Simulation summary

According to GGA-PBEsol, K₆AuCuO₂ in P6̄m2 (remark: doubtful) has an electron effective mass of 0.76 electron masses.

At the DFT-LDA level, NbCo₂Al in P4/mmm (remark: without LO-TO splitting) shows a highest zone-center phonon of 356 cm⁻¹.

According to r²SCAN, Ag₂CuAl₂ in Immm (ε_biax = -1% in the (001) plane) has a density of states within about 0.2 eV of the Fermi level of 0.283 states/eV per atom.

At the PET-OMat-S (machine-learned potential) level, YScGaN₃ in P3m1 shows a formation energy of -1.19 eV per atom.